Simulation summary

## Mg14SnSi (P-6m2)
r2SCAN results
ε″ (interband, 0.5 eV): 134
ε″ (interband, 0.75 eV): 100
ε″ (interband, 1 eV): 81
ε″ (interband, 1.25 eV): 56
ε″ (interband, 1.5 eV): 44
ε″ (interband, 2 eV): 19

## Ag3Bi4O12 (Im-3)
r2SCAN results
ε″ (interband, 0.5 eV): 31
ε″ (interband, 0.75 eV): 10
ε″ (interband, 1 eV): 14
ε″ (interband, 1.25 eV): 16
ε″ (interband, 1.5 eV): 6.6
ε″ (interband, 2 eV): 5.4